Simulation summary

InGaSe2 (Pm) by LDA (remark: doubtful: it includes the strain energy of another functional's geometry) -> energy of mixing from InSe and GaSe in the R3m structure 9.576 meV/atom